Simulation summary

* CH2CHCHC adsorbate on Ir(111): rev-vdW-DF2 d(C_ads–Ir_surf), shortest 1.99 Å, longest C-C bond length in the adsorbate 1.48 Å, d_max(C-H) within the adsorbate 1.10 Å